Simulation summary

We ran r²SCAN+U on YPtCrO5 (yttrium platinum chromium oxide) in No. 55 and found that its theoretical density is 7.59 g/cc and its signed distance to the hull of all other phases (positive above) is 94 meV per atom.
We ran r2SCAN on intermetallic ScRhCu2 in No. 75 and found that its calculated electronic band gap is 0.0 eV.
We ran r²SCAN, harmonic on TiW4Si3 (titanium tungsten silicide) in No. 140 and found that its min. optical phonon freq. at Γ (DFT-r2SCAN, neg. if imag.) is 96 cm^-1, its highest optical phonon frequency at the Gamma point calculated with r2SCAN without LO/TO splitting is 482 cm^-1, its lowest cell-doubling phonon frequency (r2SCAN, negative if imaginary) is 74 cm^-1, its max. imag. phonon freq. (r2SCAN, listed as negative, 0 if none) is 0 cm^-1, its maximum phonon frequency (r2SCAN) is 484 cm^-1 and its r²SCAN mean phonon frequency is 237 cm^-1.
We ran r2SCAN on Ag5(HF2)2F8 in C2/m and found that its G is 15 GPa and its modulus of elasticity is 40 GPa.
When Tm2CuO4 (thulium copper oxide) in No. 139 is calculated with the RPA on the spins' coupling (on r²SCAN+U's orbitals), the E_AFM − EFM (RPA) is -252 meV per magnetic atom and the exchange coupling J through a single anion (RPA) is -63.1 meV.
We ran r²SCAN+rVV10 on TiO4C in No. 5 and found that its magnetization M is 0.0 μB per atom.
When Hf2SiO6 in P-1 is calculated with r2SCAN, the theoretical density is 7.44 g/cc, the signed distance to the hull of all other phases (positive above) is 81 meV per atom and the cohesive energy per atom is 7.31 eV per atom.
When ZnIn2As2Te in Cc is calculated with r2SCAN, the V/N is 29 Å³/atom.
When Gd3Y13O23 (gadolinium yttrium oxide) in No. 1 is calculated with r2SCAN, the B0 is 140 GPa.
When ZnZrN (zinc zirconium nitride) in No. 129 is calculated with r2SCAN, the V/N is 13 Å³/atom.
When a (102)-oriented surface of AgHg2InTe4 (silver mercury indium telluride) in No. 121 is calculated with r²SCAN+rVV10, the γ_surf is 0.3 J/m².
When TaAg2SbO6 in No. 61 is calculated with r²SCAN+rVV10, the calculated electronic band gap is 1.6 eV.
We ran r2SCAN on intermetallic Co8Ir2Pd9Sn in No. 123 and found that its E_form is -0.1 eV per atom.
We ran r2SCAN on Sr2CoSe4 (strontium cobalt selenide) in No. 7 and found that its maximum local magnetic moment is 2.28 μ_B, its spontaneous magnetization is 0.01 T, its magnitude of the spin polarisation P at the Fermi energy is 22 % and its energetic preference for ferromagnetism over the lowest-lying alternative ordering is -38 meV per magnetic atom.
When niobium monoselenide (NbSe) in No. 11 (without spin polarization) is calculated with r²SCAN+rVV10, the E_form is -0.7 eV per atom.
When SnSiF in No. 3 is calculated with r²SCAN+rVV10, the V/N is 22 Å³/atom.